formula	symmetry	system	theory	result
Ir2PtV3	P4/mmm	Mössbauer hyperfine parameters of 193Ir	r2SCAN meta-GGA	isomeric shift of iridium referred to Ir metal 1.40 mm/s
Sc4MgSb5	Immm	-	r²SCAN+rVV10	ρλ product along the least favorable axis 59.5 ×10⁻¹⁶ Ω m²